{"formula": "free-standing TiO2 in the rutile structure (P42/mnm, (100) slab, thickness = 6 cation layers)", "case": "2×2 cell, on both faces each of 1 O replaced by 2 Cl, 54 Å² cell", "xc": "r²SCAN+rVV10", "remark": "not checked against measurements", "magnitude of the lateral cation–anion polar displacement at the film's mid-thickness [angstrom]": 0.052, "magnitude of the relative cation–anion displacement along the surface normal in the middle of the slab [angstrom]": 0.001}